cubic Sr3LaTi4O12 (space group Im-3) | r2SCAN meta-GGA | magnetic moment per atom 0.0 μB/atom
SrNi7Al8 (space group P4/mmm) | r2SCAN meta-GGA | magnetic moment per atom 0.0 μB/atom
rhombohedral KAcN2H2 (space group R-3m) | r2SCAN meta-GGA | magnetic moment per atom 0.0 μB/atom
G-phase Zr6Co16Ge7 | r2SCAN meta-GGA | magnetic moment per atom 0.0 μB/atom
monoclinic CaLu2ZrSeS5 (space group Cm) | r2SCAN+rVV10 | magnetic moment per atom 0.0 μB/atom
tetragonal Tl2V3O8 (space group P4bm) | r2SCAN+U (remark: the magnetic order is undecided) | magnetic moment per atom 0.1 μB/atom
monoclinic RhSn11Ge3SbO32 (space group C2/m) | r2SCAN meta-GGA | magnetic moment per atom 0.0 μB/atom
tetragonal Mg5Zr2Rh3 (space group P4/mmm) | r2SCAN meta-GGA | magnetic moment per atom 0.0 μB/atom
orthorhombic TaIrB3 (space group Cmcm) | r2SCAN meta-GGA | magnetic moment per atom 0.0 μB/atom
TaMo2O6 (space group P42/mnm) | r2SCAN meta-GGA | magnetic moment per atom 0.0 μB/atom
monoclinic ordered AgAlTe0.5S1.5 (space group C2) | r2SCAN meta-GGA | magnetic moment per atom 0.0 μB/atom
tetragonal MgBe12C5N2 (space group I-4m2) | r2SCAN+rVV10 | magnetic moment per atom 0.0 μB/atom
orthorhombic KTaN2 (space group Cmce) | r2SCAN meta-GGA | magnetic moment per atom 0.0 μB/atom
tetragonal ordered Cd0.5Zn0.5Te (space group I-42d) | r2SCAN+rVV10 | magnetic moment per atom 0.0 μB/atom
orthorhombic MgB2C2 (space group Pnnm) | HSE06 hybrid DFT | magnetic moment per atom 0.0 μB/atom
cubic NaAg3O4 (space group Pm-3n) | r2SCAN meta-GGA | magnetic moment per atom 0.0 μB/atom
Ca2MoO4 (space group Pbam) | HSE06 hybrid DFT (remark: the magnetic order is undecided) | magnetic moment per atom 0.3 μB/atom
orthorhombic Ga4GeBiAs2 (space group Pmm2) | r2SCAN meta-GGA | magnetic moment per atom 0.0 μB/atom
AlHf4N3 (space group P63/mmc) | r2SCAN meta-GGA | magnetic moment per atom 0.0 μB/atom
cubic PrIrTe (space group F-43m) | r2SCAN+rVV10 (remark: 4f moments left out) | magnetic moment per atom 0.0 μB/atom
trigonal EuBi6Ge5Te15 (space group P31m) | r2SCAN+rVV10 (remark: the magnetic order is undecided) | magnetic moment per atom 0.3 μB/atom
monoclinic Li11Ti24N36 (space group P2/m) | r2SCAN meta-GGA | magnetic moment per atom 0.0 μB/atom
orthorhombic tantalum dioxide chloride (TaO2Cl) (space group Cmcm) | HSE06 hybrid DFT | magnetic moment per atom 0.0 μB/atom
PbLu5Y6O18 (space group P1) | r2SCAN meta-GGA | magnetic moment per atom 0.0 μB/atom